| Compound | Space group | Case | Functional | Remark | Result |
|---|---|---|---|---|---|
| baddeleyite (zirconium dioxide) | - | F_O-Cl_O associate, charge -1, spin 1/2, on the O site with 3 Zr at a mean 2.09 Å and the O site with 3 Zr at a mean 2.09 Å, about C1 symmetry, nucleus: O with 4 Zr at 2.10 to 2.29 Å, 2.1 Å from the atom with the most spin | r2SCAN on HSE06 geometries | this charge is never the stable one; in a test radical the isotropic part was over 25% off the all-electron value | ¹⁷O isotropic hyperfine coupling constant -3.74 MHz; ¹⁷O anisotropic hfi parameter (A∥ − a)/2 -6.20 MHz |
| β-Ga2O3 | C2/m | Mo on Ga's site, on the Ga site with 6 O neighbours at a mean 2.00 Å, net spin 2 μB at charge +1 and 3 μB at charge 0 | r2SCAN | the host also self-traps holes; from an extrapolated curve; such barriers missed their lab check, and real ones can be far lower | hole capture barrier E_b (classical, CCD, initial charge state q = 0) 0.64 eV |
| β-Si3N4(0001) passivated by 6.0 NH2 and 6.0 NH per nm² | - | etch step (*N)2(*NH)SiF + HCl(g) → (*N)2SiClF···*NH2 (HCl adding across the Si-N back bond (to *NH)), periodic surface cell, 1.50 nm² in area | rev-vdW-DF2//r2SCAN+rVV10 | not checked against measurements; a proton is already shared or passed in the adsorbed state | adsorption energy before reaction (negative if bound) -1.00 eV |
| bixbyite lanthana | - | Ta_i center | HSE06 | a lower state may be missing; an unsure finite-size correction; a charge may not be stable; this method missed its lab check on levels | zero-phonon transition energy for hole capture by the q = +4 defect 3.26 eV; relaxation energy for hole capture in charge state +4 1.21 eV; mean phonon energy ħω for hole capture at q = +4 59 meV; lower bound on the electron–phonon coupling strength (Huang–Rhys S) for hole capture at defect charge +4 20.4; classical activation energy for non-radiative capture of a hole by the defect with charge +4 0.88 eV; PL peak position for radiative hole capture by the +4 charge state 2.06 eV |